Computed values

SevenNet-l3i5 (machine-learned potential) predicts that monoclinic Ga2InPd2 in Cm has an energy relative to the composition-weighted average of Pd2In3 and Pd2Ga3 in their P-3m1 forms of 12.87 meV/atom.